Task: estimate the HSE06 result for the Cr₃Rh₄(001) surface (C2/m) (11.6 Å thick film) (remark: doubtful: it includes the strain energy of another functional's geometry).
Answer: surface energy 2.31 J/m2

Q: What does HISS give for the NbW₂Mo₃(010) surface (Cmmm) (9.5 Å thick film) (remark: doubtful: it includes the strain energy of another functional's geometry)?
A: The surface energy is 4.80 J/m2.

Task: estimate the SG4 result for the ScMo₂Al₄(101) surface (I4/mmm) (16.5 Å thick film) (remark: doubtful: it includes the strain energy of another functional's geometry).
Answer: surface energy 2.05 J/m2

Q: What does HSE06 give for the BaCoTaO₅(010) surface (C2/c) (9.5 Å thick film)?
A: The surface energy is 1.52 J/m2.

Q: What does HISS give for the (100) surface of CaCu9Cd2 (P4/mbm) (8.3 Å film) (remark: doubtful: it includes the strain energy of another functional's geometry)?
A: The surface energy is 1.27 J/m2.

Task: estimate the HISS result for the (11-20) surface of VMoMnFeAl (R3m) (8.1 Å film) (remark: doubtful: it includes the strain energy of another functional's geometry).
Answer: surface energy 3.14 J/m2

Task: estimate the HSE06 result for the PtNiCu₆(010) surface (C2/m) (9.1 Å thick film) (remark: doubtful: it includes the strain energy of another functional's geometry).
Answer: surface energy 1.58 J/m2

Task: estimate the SevenNet-l3i5 (machine-learned potential) result for the (101) surface of MgRu2Al3 (P4/mmm) (11.7 Å film).
Answer: surface energy 1.92 J/m2

Q: What does LDA give for the (110) surface of ZrAlMoN3 (I4mm) (6.5 Å film)?
A: The surface energy is 1.63 J/m2.

Q: What does SevenNet-0 (machine-learned potential) give for the ErCuPb(10-10) surface (P6₃mc) (3.9 Å thick film)?
A: The surface energy is 1.01 J/m2.

Task: estimate the PBEsol result for the ScCuB(100) surface (Cmcm) (3.4 Å thick film).
Answer: surface energy 2.19 J/m2

Q: What does HSE06 give for the IrPt₂(10-10) surface (P-3m1) (12.0 Å thick film) (remark: doubtful: it includes the strain energy of another functional's geometry)?
A: The surface energy is 2.08 J/m2.

Task: estimate the BEEF-vdW result for the Zn₂SnGeAs₄(100) surface (I-4) (14.4 Å thick film) (remark: doubtful: it includes the strain energy of another functional's geometry).
Answer: surface energy 0.74 J/m2

Q: What does r2SCAN+SOC give for the Nb₂CN(11-20) surface (P3m1) (7.7 Å thick film) (remark: doubtful: it includes the strain energy of another functional's geometry)?
A: The surface energy is 2.73 J/m2.

Q: What does PET-OMat-S (machine-learned potential) give for the (100) surface of ZrRhPdAl (I-4m2) (6.2 Å film)?
A: The surface energy is 1.56 J/m2.

Q: What does PBEsol give for the MoSi₃C₄(010) surface (Cm) (4.6 Å thick film)?
A: The surface energy is 2.21 J/m2.

Task: estimate the r²SCAN result for the SrBe₂N₂(100) surface (I4/mcm) (8.4 Å thick film).
Answer: surface energy 2.22 J/m2

Task: estimate the SevenNet-l3i5 (machine-learned potential) result for the Sc₂Zr₃Zn₂(11-20) surface (R3m) (7.2 Å thick film).
Answer: surface energy 0.86 J/m2

Q: What does PET-OMat-S (machine-learned potential) give for the (100) surface of BaPd5Ga2 (Immm) (9.9 Å film)?
A: The surface energy is 0.85 J/m2.

Q: What does MACE-MPA-0 (machine-learned potential) give for the ScNiP(001) surface (Pnma) (7.0 Å thick film)?
A: The surface energy is 1.82 J/m2.

Task: estimate the HSE06 result for the (001) surface of Au3Sn2Ge2 (C2/m) (12.5 Å film) (remark: doubtful: it includes the strain energy of another functional's geometry).
Answer: surface energy 0.77 J/m2

Task: estimate the r²SCAN result for the FeCo₆Pd(11-20) surface (P3m1) (3.8 Å thick film).
Answer: surface energy 2.23 J/m2

Task: estimate the WC result for the ZrZn₃(0001) surface (P6₃/mmc) (6.5 Å thick film) (remark: doubtful: it includes the strain energy of another functional's geometry).
Answer: surface energy 1.63 J/m2

Task: estimate the WC result for the BaCaPb(101) surface (P4/nmm) (8.9 Å thick film) (remark: doubtful: it includes the strain energy of another functional's geometry).
Answer: surface energy 0.76 J/m2

Q: What does r²SCAN give for the YScN₂(10-10) surface (R-3m) (3.8 Å thick film)?
A: The surface energy is 2.00 J/m2.

Q: What does MACE-MPA-0 (machine-learned potential) give for the Ga₄N₂PAs(010) surface (Cm) (3.5 Å thick film)?
A: The surface energy is 0.25 J/m2.

Task: estimate the PET-OMat-S (machine-learned potential) result for the (110) surface of CrMnAl2 (P4mm) (4.1 Å film).
Answer: surface energy 1.71 J/m2

Q: What does PBEsol give for the rock-salt zirconium mononitride(001) surface (Fm-3m) (20.5 Å thick film)?
A: The surface energy is 1.61 J/m2.

Task: estimate the r2SCAN+SOC result for the (110) surface of Ti4TaAl5 (P4/mmm) (7.9 Å film) (remark: doubtful: it includes the strain energy of another functional's geometry).
Answer: surface energy 1.88 J/m2

Q: What does MACE-MPA-0 (machine-learned potential) give for the Zr₅Ru₄Ni(110) surface (P4/mmm) (6.8 Å thick film)?
A: The surface energy is 1.80 J/m2.

Task: estimate the PET-OMat-S (machine-learned potential) result for the CaLaNi₄Ge₂(11-20) surface (P-6m2) (10.2 Å thick film).
Answer: surface energy 1.19 J/m2

Q: What does vdW-DF3-opt2 give for the (010) surface of BaCu2Si (Pmmn) (13.1 Å film)?
A: The surface energy is 1.02 J/m2.